Crystal & Symmetry & Method & Result \\
\hline
LaVN2 & I-42d & DFT (r2SCAN) & formation energy from the elements -1.2 eV atom⁻¹ \\
Ag1 Li1 Mn1 & P4/nmm & DFT (r2SCAN) & maximum local magnetic moment 4.00 Bohr magnetons; saturation magnetic polarisation J$_{s}$ 0.00 T; spin polarization ratio at the Fermi energy (absolute value) 0.00 %; magnetic energy difference ΔE = E$_{other}$ − E$_{FM}$ (lowest-energy other order) -171.3 meV per magnetic atom \\
Rb2Ni2Cr3O12 & P213 & r²SCAN+U & shear modulus μ 36 GPa; Young's modulus 88 GPa \\
O6 Pt1 Sr1 Te1 & P312 & hybrid DFT (HSE06) & theoretical minimum direct energy gap 4.15 eV \\